- RuTaO4 in Cmmm: DFT-PBE net magnetic moment μ 0.16 μB per atom
- V2O2S in I4_1md: DFT-PBEsol net magnetic moment μ 0.44 μB per atom
- TiFe2SrO6 in R3: DFT-PBEsol net magnetic moment μ 0.00 μB per atom
- CoRuMo2Ta4 in R-3m: DFT-r2SCAN net magnetic moment μ 0.16 μB per atom
- L12 triiron aluminide, spins alternating (111) planes: AM05 net magnetic moment μ 0.00 μB per atom [measured: Fe3Al (Fm-3m): saturation moment per atom 1.3 μB]
- PdNi in R-3m: DFT-r2SCAN net magnetic moment μ 0.57 μB per atom
- CrLiS2 in C2/m, -1.6% biaxial strain in the (001) plane: DFT-HSE06 net magnetic moment μ 0.00 μB per atom
- CoPtFe6 in P4/mmm, -1.5% biaxial strain in the (110) plane: DFT-PBEsol net magnetic moment μ 2.25 μB per atom
- NiPtFeMn in Pmmm, -3% uniaxial strain along [001]: DFT-PBEsol net magnetic moment μ 0.00 μB per atom
- HfMnTlF7 in Cmcm: DFT-r2SCAN net magnetic moment μ 0.50 μB per atom
- SnZnCu2O4 in P-3m1, -2.4% biaxial strain in the (0001) plane: DFT-PBEsol (remark: doubtful) net magnetic moment μ 0.07 μB per atom
- KScRu2O6 in Amm2, on the lattice of KScHf2O6: DFT-PBE net magnetic moment μ 0.30 μB per atom